Computed values

With r²SCAN, we obtain for Pd<sub>2</sub>ScSi<sub>2</sub> (P4/nmm) a mean Bader basin volume (Sc) of 11.8 Å³, a mean Bader basin volume (Pd) of 20.1 Å³ and a mean Bader basin volume (Si) of 14.3 Å³.
Calculations on MnPtSbO6 (C2/c) with r²SCAN+U yield a mean Bader basin volume (Mn) of 8.5 Å³, a mean Bader basin volume (Pt) of 12.2 Å³, a mean Bader basin volume (Sb) of 9.0 Å³ and a mean Bader basin volume (O) of 11.7 Å³.
Calculations on Sc5Te3 (P63/mcm) with r²SCAN yield a mean Bader basin volume (Sc) of 14.6 Å³ and a mean Bader basin volume (Te) of 36.3 Å³.
Calculations on ZnBa<sub>4</sub> (I4/mmm) with r²SCAN yield a mean Bader basin volume (Ba) of 54.2 Å³ and a mean Bader basin volume (Zn) of 45.8 Å³.